Simulation summary

At the DFT (r2SCAN) level, Ti4NbCo5 in P4/mmm shows a width of the energy window where the principal components of Re ε differ in sign of 0.00 eV, a chroma C* of 4, a CIE L* of 75, a red–green coordinate a* of 2, a b* of -4 and a minimum principal-axis plasma energy ħω_p,min of 2.90 eV.
According to DFT (r2SCAN), Ce₂Pt₃Al₅ in Cmc2₁ has a V/N of 19 Å^3/atom.
According to hybrid DFT (HSE06), 3C-SiC in F4̄3m has a heat of formation of -0.3 eV atom⁻¹. Experimentally, it has a formation enthalpy of -65.3 kJ/mol (β, cubic, 298 K).
At the r2SCANh level, La3BiO7 in Cmcm (remark: without LO-TO splitting) shows an ω_max(Γ) of 670 cm-1.
At the hybrid DFT (HSE06) level, PrInTe₂ in R3̄m (remark: 4f levels left out) shows a computed minimum direct band gap of 1.14 eV.
At the DFT (r2SCAN) level, Nb2AlC MAX phase in P63/mmc shows a r2SCAN resistivity of a square wire of width 8 nm at 300 K, including any spin-orbit correction of 20.6 micro-ohm cm, an electron transport relaxation time τ_tr at 300 K (Drude model, r2SCAN, incl. any SOC correction) of 13.3 fs, a phonon-limited resistivity at 77 K from the Ziman formula (r2SCAN, including any spin-orbit correction) of 1.57 micro-ohm cm, a bare plasma frequency from the r2SCAN functional, after any correction for spin-orbit effects of 4.76 eV, a (1/ρ)(dρ/dT) of the phonon-limited resistivity at 300 K in r2SCAN with any SOC correction of 0.425 % per K and a resistivity anisotropy ρ_max/ρ_min of 5.05.
According to ensemble Monte Carlo (on r2SCAN's valleys corrected by HSE06), orthorhombic Cu₂ZnGeS₄ has a (v_peak − v_d(2E_peak))/v_peak for electrons of 18 %, a peak electron drift velocity of 1.39 10⁷ cm/s, a field required for 90% of maximum electron velocity of 28 kV/cm, an electron drift mobility in the field direction from Monte Carlo simulation of 730 cm²/Vs, an average energy per electron in an electric field of 100 kV/cm of 0.343 eV and an average electron velocity over the first 50 nm at 100 kV/cm of 1.97 10⁷ cm/s.
According to Boltzmann equation in r2SCAN, ZrSnO4 in Cmmm has a Wigner coherence term as a fraction of the total lattice thermal conductivity at 300 K (r2SCAN, Boltzmann transport) of 1.23 %, a ratio of largest to smallest principal lattice thermal conductivity at 300 K from the phonon Boltzmann equation at the r²SCAN level of 1.62, a lowest directional κ_L at 300 K (r2SCAN, phonon BTE) of 24.24 W/m·K, a ⟨Γ/ω⟩ (phonon BTE, r2SCAN, 300 K) of 1.27 % and an average κ_L (r2SCAN, 300 K) of 29.76 W/m·K.
At the DFT (r2SCAN) level, GdFe2Si2 in I4/mmm shows a V/N of 16 Å^3/atom.
At the HSE06, on the structure from r2SCAN+U, of the electrons alone, at long wavelengths level, FeO in C2/c shows a double refraction of 0.060 and a refr. index of 2.213. Experiment gives FeO (cubic, Fm-3m) a refractive index of 2.32 (at 589 nm, 298 K).
At the HSE06+D3 level, W(N₃)₆ in P3̄ shows a computed energy band gap of 2.8 eV.
At the DFT (r2SCAN) level, TlBrF in P4/mbm shows a net magnetic moment μ of 0.0 μ_B/atom.
At the DFT (r2SCAN) level, La4GeAsTe2 in P2/m shows a variation of reflectance R with polarisation at 633 nm of 3 points and a color coordinate difference a* − b* of 1.9.
According to DFT (r2SCAN), Nd₃CdO in Pm3̄m has a G of 46 GPa and a Young's modulus E of 114 GPa.
According to r2SCAN+rVV10, the (011) surface of Sr₂SiS₄ in P2₁/m has a γ_surf of 0.5 J/m².
According to DFT (r2SCAN), Ca₂HgTl in Fm3̄m has a G of 21 GPa and a Young's modulus E of 53 GPa.
According to hybrid DFT (HSE06), Cu2GaAlTe2S2 in C2 has a computed minimum direct band gap of 1.63 eV, a theoretical density of 4.90 g cm⁻³ and an energy above the convex hull of competing phases of 105 meV/atom.
According to DD-r2SCANH with spin-orbit coupling, Y₄Te₃Se₂S₂ in C2/m has a DD-r2SCANH minimum direct gap minus fundamental gap of 0.04 eV.
At the r2SCAN+rVV10 level, the (101) surface of CuMg2AlSe4 in I-42m shows a γ_surf of 0.7 J/m².
At the harmonic phonons in HSE06 (as a correction to r2SCAN's) level, Ti2SnO6 in P-31m shows a highest Γ-point phonon frequency without LO-TO splitting (HSE06) of 758 cm-1, a HSE06 most negative phonon frequency (0 if no imaginary modes) of -29 cm-1, a HSE06 frequency of the softest zone-centre optic mode (negative when imaginary) of -29 cm-1, a lowest phonon frequency at cell-doubling wavevectors (HSE06, negative if imaginary) of 48 cm-1 and a highest HSE06 phonon frequency of 790 cm-1.
According to r2SCAN with the gap of HSE06, with independent particles, Mg₂OS in Pmmn has a largest principal value of the long-wavelength refractive index n_∞ of 2.06 and a WDD single-effective-oscillator energy E_o of 8.3 eV.
At the r2SCAN+rVV10 level, pavonite (AgBi₃S₅) shows a G of 20 GPa and a Young's modulus E of 53 GPa.
According to DFT (r2SCAN), the (111) surface of TiFe₁₄Al in Cmmm has a γ_surf of 2.4 J/m².
At the DFT (r2SCAN) level, α-Al₂O₃ shows a lattice thermal conductivity along the a axis at 300 K from the Boltzmann transport equation with r2SCAN of 34.70 W/m·K, a lattice thermal conductivity along the b axis at 300 K (BTE, r2SCAN) of 34.70 W/m·K, a κ_L,c(300 K) from DFT (r2SCAN) + phonon BTE of 38.24 W/m·K, a mean free path above which phonons carry half of the heat at 300 K (Boltzmann transport, r²SCAN) of 49.8 nm, an average lattice thermal conductivity κ_L at 300 K without isotope scattering (Boltzmann transport equation, r2SCAN) of 35.94 W/m·K and a four-phonon scattering fraction for heat-carrying modes at 300 K from the Boltzmann transport equation with r2SCAN of 3.1 %. Measurements on it find a thermal conductivity of 0.3 W/(cm K) (corundum, in the basal plane, 298 K) and a thermal conductivity of 33 W/(m K) (α, corundum, single crystal, along c, undoped).